Computed values

gaseous CoOCl, name: chlorooxocobalt | G0W0@ωB97X-D3(BJ)//ωB97X-D3(BJ) (remark: not checked against measurements) | binding energy of occupied level 1, counted from the highest, with levels of like energy grouped 11.5 eV | binding energy of occupied level 2, counted from the highest, with levels of like energy grouped 11.5 eV | binding energy of occupied level 3, counted from the highest, with levels of like energy grouped 12.3 eV | binding energy of occupied level 4, counted from the highest, with levels of like energy grouped 12.3 eV | binding energy of occupied level 5, counted from the highest, with levels of like energy grouped 12.3 eV | binding energy of occupied level 6, counted from the highest, with levels of like energy grouped 12.7 eV
gaseous AlH3(NH3), name: amminetrihydridoaluminium | G0W0@ωB97X-D3(BJ)//ωB97X-D3(BJ) | binding energy of occupied level 1, counted from the highest, with levels of like energy grouped 10.3 eV
gaseous Ti(MeCp)H3, name: trihydrido(methylcyclopentadienyl)titanium | G0W0@ωB97X-D3(BJ)//ωB97X-D3(BJ) (remark: not checked against measurements) | binding energy of occupied level 1, counted from the highest, with levels of like energy grouped 9.5 eV | binding energy of occupied level 2, counted from the highest, with levels of like energy grouped 10.1 eV | binding energy of occupied level 3, counted from the highest, with levels of like energy grouped 10.4 eV | binding energy of occupied level 4, counted from the highest, with levels of like energy grouped 13.0 eV | binding energy of occupied level 5, counted from the highest, with levels of like energy grouped 13.4 eV | binding energy of occupied level 6, counted from the highest, with levels of like energy grouped 13.7 eV
gaseous SnMe(OMe)3, name: trimethoxo(methyl)tin | G0W0@ωB97X-D3(BJ)//ωB97X-D3(BJ) | binding energy of occupied level 1, counted from the highest, with levels of like energy grouped 10.3 eV
gaseous Sn(OAc), name: (acetato)tin | G0W0@ωB97X-D3(BJ)//ωB97X-D3(BJ) (remark: not checked against measurements) | binding energy of occupied level 1, counted from the highest, with levels of like energy grouped 6.8 eV | binding energy of occupied level 2, counted from the highest, with levels of like energy grouped 10.2 eV | binding energy of occupied level 3, counted from the highest, with levels of like energy grouped 10.7 eV | binding energy of occupied level 4, counted from the highest, with levels of like energy grouped 11.4 eV | binding energy of occupied level 5, counted from the highest, with levels of like energy grouped 13.9 eV | binding energy of occupied level 6, counted from the highest, with levels of like energy grouped 14.1 eV
gaseous AuCl(PF3), name: chloro(trifluorophosphine)gold | G0W0@ωB97X-D3(BJ)//ωB97X-D3(BJ) (remark: not checked against measurements) | binding energy of occupied level 1, counted from the highest, with levels of like energy grouped 10.4 eV | binding energy of occupied level 2, counted from the highest, with levels of like energy grouped 11.1 eV | binding energy of occupied level 3, counted from the highest, with levels of like energy grouped 12.3 eV | binding energy of occupied level 4, counted from the highest, with levels of like energy grouped 12.5 eV | binding energy of occupied level 5, counted from the highest, with levels of like energy grouped 13.5 eV | binding energy of occupied level 6, counted from the highest, with levels of like energy grouped 16.3 eV
gaseous SiCpF2, name: (cyclopentadienyl)difluorosilicon | G0W0@ωB97X-D3(BJ)//ωB97X-D3(BJ) (remark: not checked against measurements) | binding energy of occupied level 1, counted from the highest, with levels of like energy grouped 9.0 eV | binding energy of occupied level 2, counted from the highest, with levels of like energy grouped 9.2 eV | binding energy of occupied level 3, counted from the highest, with levels of like energy grouped 10.6 eV | binding energy of occupied level 4, counted from the highest, with levels of like energy grouped 11.0 eV | binding energy of occupied level 5, counted from the highest, with levels of like energy grouped 13.1 eV | binding energy of occupied level 6, counted from the highest, with levels of like energy grouped 13.4 eV
gaseous CF3CH2CHF2, name: 1,1,1,3,3-pentafluoropropane | G0W0@ωB97X-D3(BJ)//ωB97X-D3(BJ) | binding energy of occupied level 1, counted from the highest, with levels of like energy grouped 13.4 eV | binding energy of occupied level 2, counted from the highest, with levels of like energy grouped 14.4 eV | binding energy of occupied level 3, counted from the highest, with levels of like energy grouped 15.3 eV | binding energy of occupied level 4, counted from the highest, with levels of like energy grouped 15.6 eV | binding energy of occupied level 5, counted from the highest, with levels of like energy grouped 15.6 eV | binding energy of occupied level 6, counted from the highest, with levels of like energy grouped 16.1 eV
gaseous W(CO)2, name: dicarbonyltungsten | G0W0@ωB97X-D3(BJ)//ωB97X-D3(BJ) (remark: not checked against measurements) | binding energy of occupied level 1, counted from the highest, with levels of like energy grouped 7.2 eV | binding energy of occupied level 2, counted from the highest, with levels of like energy grouped 7.8 eV | binding energy of occupied level 3, counted from the highest, with levels of like energy grouped 7.9 eV | binding energy of occupied level 4, counted from the highest, with levels of like energy grouped 8.1 eV | binding energy of occupied level 5, counted from the highest, with levels of like energy grouped 8.4 eV | binding energy of occupied level 6, counted from the highest, with levels of like energy grouped 13.6 eV
gaseous W(CO)4, name: tetracarbonyltungsten | G0W0@ωB97X-D3(BJ)//ωB97X-D3(BJ) (remark: not checked against measurements) | binding energy of occupied level 1, counted from the highest, with levels of like energy grouped 8.1 eV | binding energy of occupied level 2, counted from the highest, with levels of like energy grouped 8.3 eV | binding energy of occupied level 3, counted from the highest, with levels of like energy grouped 13.9 eV | binding energy of occupied level 4, counted from the highest, with levels of like energy grouped 14.3 eV | binding energy of occupied level 5, counted from the highest, with levels of like energy grouped 14.7 eV | binding energy of occupied level 6, counted from the highest, with levels of like energy grouped 15.1 eV
gaseous CS, name: carbon monosulfide | G0W0@ωB97X-D3(BJ)//ωB97X-D3(BJ) | binding energy of occupied level 1, counted from the highest, with levels of like energy grouped 11.7 eV | binding energy of occupied level 2, counted from the highest, with levels of like energy grouped 12.9 eV | binding energy of occupied level 3, counted from the highest, with levels of like energy grouped 17.7 eV
gaseous RuOBr3, name: tribromooxoruthenium | G0W0@ωB97X-D3(BJ)//ωB97X-D3(BJ) (remark: not checked against measurements) | binding energy of occupied level 1, counted from the highest, with levels of like energy grouped 9.6 eV | binding energy of occupied level 2, counted from the highest, with levels of like energy grouped 9.9 eV | binding energy of occupied level 3, counted from the highest, with levels of like energy grouped 10.5 eV | binding energy of occupied level 4, counted from the highest, with levels of like energy grouped 10.7 eV | binding energy of occupied level 5, counted from the highest, with levels of like energy grouped 10.8 eV | binding energy of occupied level 6, counted from the highest, with levels of like energy grouped 11.1 eV
gaseous Fe(C6H6), name: (benzene)iron | G0W0@ωB97X-D3(BJ)//ωB97X-D3(BJ) (remark: not checked against measurements; spin-contaminated) | binding energy of occupied level 1, counted from the highest, with levels of like energy grouped 5.8 eV | binding energy of occupied level 2, counted from the highest, with levels of like energy grouped 5.9 eV | binding energy of occupied level 3, counted from the highest, with levels of like energy grouped 7.0 eV | binding energy of occupied level 4, counted from the highest, with levels of like energy grouped 7.3 eV | binding energy of occupied level 5, counted from the highest, with levels of like energy grouped 7.5 eV | binding energy of occupied level 6, counted from the highest, with levels of like energy grouped 10.0 eV
gaseous ZrCl4(SMe2), name: tetrachloro(dimethyl sulfide)zirconium | G0W0@ωB97X-D3(BJ)//ωB97X-D3(BJ) (remark: not checked against measurements) | binding energy of occupied level 1, counted from the highest, with levels of like energy grouped 10.3 eV | binding energy of occupied level 2, counted from the highest, with levels of like energy grouped 11.2 eV | binding energy of occupied level 3, counted from the highest, with levels of like energy grouped 11.6 eV | binding energy of occupied level 4, counted from the highest, with levels of like energy grouped 12.1 eV | binding energy of occupied level 5, counted from the highest, with levels of like energy grouped 12.5 eV | binding energy of occupied level 6, counted from the highest, with levels of like energy grouped 13.0 eV
gaseous PO(OMe), name: methoxooxophosphorus | G0W0@ωB97X-D3(BJ)//ωB97X-D3(BJ) | binding energy of occupied level 1, counted from the highest, with levels of like energy grouped 11.0 eV | binding energy of occupied level 2, counted from the highest, with levels of like energy grouped 12.0 eV | binding energy of occupied level 3, counted from the highest, with levels of like energy grouped 12.5 eV | binding energy of occupied level 4, counted from the highest, with levels of like energy grouped 13.6 eV | binding energy of occupied level 5, counted from the highest, with levels of like energy grouped 15.8 eV | binding energy of occupied level 6, counted from the highest, with levels of like energy grouped 16.7 eV
gaseous AuMe3, name: trimethylgold | G0W0@ωB97X-D3(BJ)//ωB97X-D3(BJ) (remark: not checked against measurements) | binding energy of occupied level 1, counted from the highest, with levels of like energy grouped 8.6 eV | binding energy of occupied level 2, counted from the highest, with levels of like energy grouped 10.7 eV | binding energy of occupied level 3, counted from the highest, with levels of like energy grouped 11.0 eV | binding energy of occupied level 4, counted from the highest, with levels of like energy grouped 11.3 eV | binding energy of occupied level 5, counted from the highest, with levels of like energy grouped 11.8 eV | binding energy of occupied level 6, counted from the highest, with levels of like energy grouped 13.2 eV
gaseous AlMe2Ph, name: dimethyl(phenyl)aluminium | G0W0@ωB97X-D3(BJ)//ωB97X-D3(BJ) | binding energy of occupied level 1, counted from the highest, with levels of like energy grouped 9.1 eV
gaseous PdH(acac), name: (acetylacetonato)hydridopalladium | G0W0@ωB97X-D3(BJ)//ωB97X-D3(BJ) (remark: not checked against measurements) | binding energy of occupied level 1, counted from the highest, with levels of like energy grouped 8.6 eV | binding energy of occupied level 2, counted from the highest, with levels of like energy grouped 9.1 eV | binding energy of occupied level 3, counted from the highest, with levels of like energy grouped 9.8 eV | binding energy of occupied level 4, counted from the highest, with levels of like energy grouped 10.0 eV | binding energy of occupied level 5, counted from the highest, with levels of like energy grouped 10.3 eV | binding energy of occupied level 6, counted from the highest, with levels of like energy grouped 11.6 eV
gaseous B(SMe)3, name: tris(methanethiolato)borane | G0W0@ωB97X-D3(BJ)//ωB97X-D3(BJ) | binding energy of occupied level 1, counted from the highest, with levels of like energy grouped 9.0 eV | binding energy of occupied level 2, counted from the highest, with levels of like energy grouped 10.7 eV | binding energy of occupied level 3, counted from the highest, with levels of like energy grouped 10.8 eV | binding energy of occupied level 4, counted from the highest, with levels of like energy grouped 11.7 eV | binding energy of occupied level 5, counted from the highest, with levels of like energy grouped 13.3 eV | binding energy of occupied level 6, counted from the highest, with levels of like energy grouped 14.1 eV
gaseous Sc(NH2)2, name: diamidoscandium | G0W0@ωB97X-D3(BJ)//ωB97X-D3(BJ) (remark: not checked against measurements) | binding energy of occupied level 1, counted from the highest, with levels of like energy grouped 5.8 eV | binding energy of occupied level 2, counted from the highest, with levels of like energy grouped 9.3 eV | binding energy of occupied level 3, counted from the highest, with levels of like energy grouped 12.0 eV | binding energy of occupied level 4, counted from the highest, with levels of like energy grouped 12.6 eV | binding energy of occupied level 5, counted from the highest, with levels of like energy grouped 15.6 eV | binding energy of occupied level 6, counted from the highest, with levels of like energy grouped 25.2 eV
gaseous RhF3, name: rhodium trifluoride | G0W0@ωB97X-D3(BJ)//ωB97X-D3(BJ) (remark: not checked against measurements) | binding energy of occupied level 1, counted from the highest, with levels of like energy grouped 11.6 eV | binding energy of occupied level 2, counted from the highest, with levels of like energy grouped 11.8 eV | binding energy of occupied level 3, counted from the highest, with levels of like energy grouped 12.3 eV | binding energy of occupied level 4, counted from the highest, with levels of like energy grouped 12.6 eV | binding energy of occupied level 5, counted from the highest, with levels of like energy grouped 12.6 eV | binding energy of occupied level 6, counted from the highest, with levels of like energy grouped 12.9 eV
gaseous InF3(py), name: trifluoro(pyridine)indium | G0W0@ωB97X-D3(BJ)//ωB97X-D3(BJ) | binding energy of occupied level 1, counted from the highest, with levels of like energy grouped 11.1 eV
gaseous SbI2, name: antimony diiodide | G0W0@ωB97X-D3(BJ)//ωB97X-D3(BJ) (remark: not checked against measurements) | binding energy of occupied level 1, counted from the highest, with levels of like energy grouped 8.0 eV | binding energy of occupied level 2, counted from the highest, with levels of like energy grouped 9.6 eV | binding energy of occupied level 3, counted from the highest, with levels of like energy grouped 9.8 eV | binding energy of occupied level 4, counted from the highest, with levels of like energy grouped 10.1 eV | binding energy of occupied level 5, counted from the highest, with levels of like energy grouped 10.4 eV | binding energy of occupied level 6, counted from the highest, with levels of like energy grouped 11.2 eV
gaseous SnMeCl2, name: dichloro(methyl)tin | G0W0@ωB97X-D3(BJ)//ωB97X-D3(BJ) (remark: not checked against measurements) | binding energy of occupied level 1, counted from the highest, with levels of like energy grouped 9.0 eV | binding energy of occupied level 2, counted from the highest, with levels of like energy grouped 11.1 eV | binding energy of occupied level 3, counted from the highest, with levels of like energy grouped 11.5 eV | binding energy of occupied level 4, counted from the highest, with levels of like energy grouped 11.8 eV | binding energy of occupied level 5, counted from the highest, with levels of like energy grouped 12.3 eV | binding energy of occupied level 6, counted from the highest, with levels of like energy grouped 12.7 eV
gaseous GeClBr3, name: tribromochlorogermane | G0W0@ωB97X-D3(BJ)//ωB97X-D3(BJ) | binding energy of occupied level 1, counted from the highest, with levels of like energy grouped 11.2 eV | binding energy of occupied level 2, counted from the highest, with levels of like energy grouped 11.7 eV | binding energy of occupied level 3, counted from the highest, with levels of like energy grouped 12.4 eV | binding energy of occupied level 4, counted from the highest, with levels of like energy grouped 14.0 eV | binding energy of occupied level 5, counted from the highest, with levels of like energy grouped 14.3 eV | binding energy of occupied level 6, counted from the highest, with levels of like energy grouped 18.1 eV
gaseous NbEtCl4, name: tetrachloro(ethyl)niobium | G0W0@ωB97X-D3(BJ)//ωB97X-D3(BJ) (remark: not checked against measurements) | binding energy of occupied level 1, counted from the highest, with levels of like energy grouped 10.3 eV | binding energy of occupied level 2, counted from the highest, with levels of like energy grouped 11.1 eV | binding energy of occupied level 3, counted from the highest, with levels of like energy grouped 11.5 eV | binding energy of occupied level 4, counted from the highest, with levels of like energy grouped 11.9 eV | binding energy of occupied level 5, counted from the highest, with levels of like energy grouped 12.0 eV | binding energy of occupied level 6, counted from the highest, with levels of like energy grouped 12.4 eV
gaseous CH2Br, name: bromomethyl radical | G0W0@ωB97X-D3(BJ)//ωB97X-D3(BJ) (remark: not checked against measurements) | binding energy of occupied level 1, counted from the highest, with levels of like energy grouped 8.8 eV | binding energy of occupied level 2, counted from the highest, with levels of like energy grouped 11.0 eV | binding energy of occupied level 3, counted from the highest, with levels of like energy grouped 11.5 eV | binding energy of occupied level 4, counted from the highest, with levels of like energy grouped 12.6 eV | binding energy of occupied level 5, counted from the highest, with levels of like energy grouped 14.2 eV | binding energy of occupied level 6, counted from the highest, with levels of like energy grouped 14.5 eV
gaseous Ti(OMe)4(NHMe2), name: (dimethylamine)tetramethoxotitanium | G0W0@ωB97X-D3(BJ)//ωB97X-D3(BJ) (remark: not checked against measurements) | binding energy of occupied level 1, counted from the highest, with levels of like energy grouped 9.5 eV | binding energy of occupied level 2, counted from the highest, with levels of like energy grouped 9.8 eV | binding energy of occupied level 3, counted from the highest, with levels of like energy grouped 10.1 eV | binding energy of occupied level 4, counted from the highest, with levels of like energy grouped 10.4 eV | binding energy of occupied level 5, counted from the highest, with levels of like energy grouped 10.7 eV | binding energy of occupied level 6, counted from the highest, with levels of like energy grouped 11.0 eV
gaseous SiMe2(vinyl), name: dimethyl(vinyl)silicon | G0W0@ωB97X-D3(BJ)//ωB97X-D3(BJ) (remark: not checked against measurements) | binding energy of occupied level 1, counted from the highest, with levels of like energy grouped 7.3 eV | binding energy of occupied level 2, counted from the highest, with levels of like energy grouped 10.2 eV | binding energy of occupied level 3, counted from the highest, with levels of like energy grouped 10.5 eV | binding energy of occupied level 4, counted from the highest, with levels of like energy grouped 11.1 eV | binding energy of occupied level 5, counted from the highest, with levels of like energy grouped 11.3 eV | binding energy of occupied level 6, counted from the highest, with levels of like energy grouped 13.6 eV
gaseous C2F5Cl, name: chloropentafluoroethane | G0W0@ωB97X-D3(BJ)//ωB97X-D3(BJ) | binding energy of occupied level 1, counted from the highest, with levels of like energy grouped 13.1 eV | binding energy of occupied level 2, counted from the highest, with levels of like energy grouped 14.2 eV | binding energy of occupied level 3, counted from the highest, with levels of like energy grouped 16.1 eV | binding energy of occupied level 4, counted from the highest, with levels of like energy grouped 16.1 eV | binding energy of occupied level 5, counted from the highest, with levels of like energy grouped 16.7 eV | binding energy of occupied level 6, counted from the highest, with levels of like energy grouped 17.2 eV
gaseous AlMe, name: methylaluminium | G0W0@ωB97X-D3(BJ)//ωB97X-D3(BJ) | binding energy of occupied level 1, counted from the highest, with levels of like energy grouped 7.9 eV
gaseous ScCp3, name: tris(cyclopentadienyl)scandium | G0W0@ωB97X-D3(BJ)//ωB97X-D3(BJ) (remark: not checked against measurements) | binding energy of occupied level 1, counted from the highest, with levels of like energy grouped 6.9 eV | binding energy of occupied level 2, counted from the highest, with levels of like energy grouped 8.5 eV | binding energy of occupied level 3, counted from the highest, with levels of like energy grouped 8.8 eV | binding energy of occupied level 4, counted from the highest, with levels of like energy grouped 9.0 eV | binding energy of occupied level 5, counted from the highest, with levels of like energy grouped 12.6 eV | binding energy of occupied level 6, counted from the highest, with levels of like energy grouped 12.7 eV